## InBi [Pmmn], (010) surface, 11.3 Å film
r²SCAN results
remark: doubtful: it includes the strain energy of another functional's geometry
surface energy: 0.37 J/m²